Calculated properties

With r²SCAN, we obtain for cubic SnNi3 (Fm-3m, no. 225) an interband ε2 (3 eV) of 6.1 and an interband ε2 (5 eV) of 7.8. With r2SCAN+rVV10, we obtain for triclinic C22H34Co2N2O20 (P-1, no. 2) an elastic constant (C45) of 0.5 GPa, an elastic constant (C46) of 1.3 GPa and an elastic constant (C56) of 1.1 GPa. Calculations on tetragonal Pt4Sr2As2P (I-4m2, no. 119) with r²SCAN yield an energy of formation of -0.97 eV per atom. Calculations on ScAuZn3 (Imm2) with r²SCAN yield a theoretical band gap with spin-orbit coupling of 0.00 eV. Calculations on orthorhombic MgCaBaSb2 (Cmc21, no. 36) with r2SCAN+rVV10 shifted to the HSE06 gap yield a theoretical onset above band gap of 0.83 eV, an onset of direct absorption at 10 per μm of 2.15 eV, a direct absorption at 589 nm of 7.3 per μm and an efficiency of an ideal solar cell 0.5 μm thick by direct absorption of 13.5 %. With r2SCAN+rVV10, we obtain for triclinic HfS2Br2 (P-1, no. 2) a mean Bader basin volume (Hf) of 12.2 Å³, a mean Bader basin volume (S) of 25.5 Å³ and a mean Bader basin volume (Br) of 32.7 Å³. Calculations on orthorhombic AlCoFeSi (Pmmm, no. 47) with r²SCAN yield a unscreened plasma energy of free electrons of 3.71 eV, a least unscreened plasma energy over polarisations of 3.38 eV, a lowest plasmon of 23.12 eV, a sunlight absorbed by an opaque piece of 52 %, a daylight through a 10 nm film of 29 % and a width of hyperbolic range of 0.00 eV. Calculations on tetragonal GaAu6Ag (P4/mmm, no. 123) with r²SCAN yield a states at Fermi level with spin-orbit coupling of 0.34 per eV per atom. With r²SCAN, we obtain for rhombohedral V2CSb (R-3m, no. 166) a plasma frequency of 3.99 eV, a rms Fermi velocity of 4.84 ×10⁵ m/s, a resistivity times mean free path of 15.4 ×10⁻¹⁶ Ω m², a lowest plasma frequency of 1.67 eV, a highest plasma frequency of 4.74 eV and a resistivity times mean free path along best axis of 11.0 ×10⁻¹⁶ Ω m². With r²SCAN, we obtain for rhombohedral Ga2Pt3S2 (R-3m, no. 166) a states at Fermi level with spin-orbit coupling of 0.26 per eV per atom. With r²SCAN, we obtain for CaMn3Ge2 (P63/mmc) a wavelength (dip in reflectance) of 410 nm and a reflectance (dip in reflectance) of 35 %. With r²SCAN, we obtain for Sr7GeN6 (Pbcn) a mean Bader basin volume (Sr) of 18.8 Å³, a mean Bader basin volume (Ge) of 9.9 Å³ and a mean Bader basin volume (N) of 20.2 Å³. Calculations on rhombohedral W2ZrBa2N6 (R-3m, no. 166) with r²SCAN yield an electrons per atom (filled shells, N 2p) of 4.2 and a band centre from the valence band top (filled shells, N 2p) of -2.41 eV. Calculations on NiIr2O6 (P321) with HSE yield a theoretical gap of one spin of 2.90 eV. With r²SCAN, we obtain for Ba2Zn4Ga (P21/m) a nearest neighbours (Zn–Ga) of 2.52 Å, a nearest neighbours (Zn–Zn) of 2.55 Å, a nearest neighbours (Ba–Zn) of 3.26 Å and a nearest neighbours (Ba–Ga) of 3.35 Å. Calculations on triclinic C14H13AgBF4N5 (P-1, no. 2) with r2SCAN+rVV10 yield an energy above hull of 271 meV/atom, a cohesive energy of 4.98 eV/atom and a density of 1.94 g/cm³.